Computed values

[HSE06 on r2SCAN geometries] amorphous InGaZnO4 (a-InGaZnO4), Zn atom (neighbours O at 1.93, 1.97, 2.05 and 2.11 Å; H at 1.73 Å; nearest metal In at 3.16 Å; 1.73 Å from the defect) at interstitial H (charge 0; as H on metal; nearest metals Zn at 1.7 Å, Zn at 2.7 Å, Zn at 2.8 Å, Ga at 2.9 Å and Zn at 3.0 Å) (remark: a learned potential made the glass; the isotropic part lacks core polarization; this form is never the stable one in HSE06): isotropic ⁶⁷Zn hyperfine coupling constant = 5.9 MHz, smallest-magnitude principal component of the zinc-67 hyperfine interaction = 1.7 MHz, ⁶⁷Zn hyperfine tensor eigenvalue of second-largest magnitude = -11.2 MHz, ⁶⁷Zn hyperfine tensor eigenvalue of greatest magnitude = 27.2 MHz
[LAK on r2SCAN geometries] amorphous GaZnO_x (Ga/Zn = 1/1), Zn atom (neighbours O at 1.91, 1.96, 2.06 and 2.07 Å; nearest metal Zn at 2.64 Å; 4.39 Å from the defect) at an O vacancy holding one H (charge 0; as H on metal; the missing O was bonded to 2 Ga and 2 Zn; nearest metals Ga at 1.6 Å, Ga at 1.7 Å, Zn at 2.1 Å, Zn at 2.4 Å and Zn at 2.9 Å) (remark: not checked against measurements; a learned potential made the glass; the isotropic part lacks core polarization; this form is never the stable one in HSE06): isotropic ⁶⁷Zn hyperfine coupling constant = 27.1 MHz, smallest-magnitude principal component of the zinc-67 hyperfine interaction = 26.3 MHz, ⁶⁷Zn hyperfine tensor eigenvalue of second-largest magnitude = 26.3 MHz, ⁶⁷Zn hyperfine tensor eigenvalue of greatest magnitude = 28.7 MHz
[LAK on r2SCAN geometries] amorphous Ga-Zn oxide (Ga:Zn = 1:5), Zn atom (neighbours O at 1.91, 1.95 and 2.06 Å; nearest metal Zn at 2.55 Å; 2.67 Å from the defect) with the most spin in its sphere at an O vacancy holding one H (charge 0; as H on metal; the missing O was bonded to 1 Ga and 2 Zn; nearest metals Ga at 1.6 Å, Zn at 2.1 Å, Zn at 2.9 Å, Zn at 3.1 Å and Zn at 3.5 Å) (remark: not checked against measurements; a learned potential made the glass; the isotropic part lacks core polarization; this form is never the stable one in HSE06): isotropic ⁶⁷Zn hyperfine coupling constant = 344 MHz, smallest-magnitude principal component of the zinc-67 hyperfine interaction = 330 MHz, ⁶⁷Zn hyperfine tensor eigenvalue of second-largest magnitude = 331 MHz, ⁶⁷Zn hyperfine tensor eigenvalue of greatest magnitude = 369 MHz